Simulation summary

HISS gives the Si_C defect near the SiO2/4H-SiC(11-20) interface after nitridation of the SiO2 (in 4H-SiC, 2.1 Å from interface 2, site coordinated by 4 Si) (remark: one site in one model; the same calculation in HSE06 missed its lab check) an effective correlation energy U (charge +1) of 0.24 eV.

HISS predicts that Ga_As near the Al2O3/In0.5Ga0.5As(001) heterointerface on the cation-terminated face (depth 5.0 Å into In0.5Ga0.5As from interface 1 (top cation-terminated In0.5Ga0.5As(001)/Al2O3 interface), bonded to 2 Ga and 2 In) (remark: one site in one model; the same calculation in HSE06 missed its lab check) has an effective correlation energy U (charge -1) of 0.40 eV.

TASK gives an O vacancy near the interface of amorphous HfO2 on monolayer WSe2 (2.0 Å into the amorphous HfO2 from interface 1, at a site bonded to 3 Hf) (remark: one site in one model; the defect moves or rebonds away from this site; includes a wider rearrangement of the stack; a lower structure may be missing; the same calculation in HSE06 missed its lab check) an effective correlation energy U (charge +1) of -0.54 eV.

r2SCAN predicts that a Ga vacancy near the SiO2/GaN(1-100) interface (depth 6.3 Å in GaN from interface 1, 4 N nearest neighbours) (remark: one site in one model; a broken-symmetry spin state; the same calculation in HSE06 missed its lab check) has an effective correlation energy U (charge 0) of 0.94 eV.

HISS gives oxygen vacancy near the SiO2/Si(111) interface (0.6 Å from interface 1 in a-SiO2, coordinated by 2 Si) (remark: one site in one model; the same calculation in HSE06 missed its lab check) an effective correlation energy U (charge +1) of -0.40 eV.

HISS gives an Al vacancy near the interface of Al2O3 on Al0.25Ga0.75N(0001) (0.8 Å into the Al0.25Ga0.75N from interface 1, the Ga face, (0001), of Al0.25Ga0.75N against Al2O3, at a site bonded to 3 N + 1 O) (remark: one site in one model; the same calculation in HSE06 missed its lab check) an effective correlation energy U (charge -2) of 0.52 eV.